r2SCAN+rVV10 run on bare Ru(0001), Si atom (bonded to 4 Br) of intact adsorbed SiBr4, coverage 0.99 per nm² (remark: at best metastable, as a reacted form is lower) finished: minimum Si–Br bond length = 2.21 Å, maximum bond distance r_max(Si–Br) = 2.28 Å, z − z(top heavy atom of the adsorbate-free surface) = 3.5 Å